* intermediate complex in the ligand exchange NbI5 + BH3 → NbHI4 + BH2I in the gas phase, in the singlet state, with the new bonds and those yet to be cleaved: ωB97X-D3(BJ) Nb-I bond length (bond that breaks during the reaction) 2.78 angstrom, Mayer bond order of the reaction's scissile Nb–I bond 0.79, B-H bond length (bond that breaks during the reaction) 1.28 angstrom, Mayer bond order of the reaction's scissile B–H bond 0.56, r_Nb–H (bond formed during the reaction) 1.95 angstrom, Mayer bond order of the Nb–H bond formed in the reaction 0.35